| Crystal | Space group | Functional | Result |
|---|---|---|---|
| RbAg2AsSe4 | #23 | r2SCAN+rVV10 | NN As–Se separation 2.34 angstrom; NN Ag–Se separation 2.56 angstrom; NN Rb–Se separation 3.41 angstrom |
| ScZr2Ni4Ge4 | Immm | r2SCAN meta-GGA | Sc 3d orbital occupancy per atom 2.0; band center ε_3d − E_F of occupied Sc states -2.14 eV; Zr 4d orbital occupancy per atom 3.1; band center ε_4d − E_F of occupied Zr states -2.73 eV; Ni 3d orbital occupancy per atom 8.9; band center ε_3d − E_F of occupied Ni states -2.19 eV |
| Nb6NiRu | #200 | r2SCAN meta-GGA | imaginary part of the dielectric constant due to interband transitions at 0.5 eV 106; imaginary part of the dielectric constant due to interband transitions at 0.75 eV 74; imaginary part of the dielectric constant due to interband transitions at 1 eV 76; imaginary part of the dielectric constant due to interband transitions at 1.25 eV 65; imaginary part of the dielectric constant due to interband transitions at 1.5 eV 51; imaginary part of the dielectric constant due to interband transitions at 2 eV 38 |
| SbI2Br3Cl6 | #12 | r2SCAN+rVV10 | size of the I NMR quadrupolar coupling C_Q 105 MHz; highest-frequency I NQR line 29.0 MHz |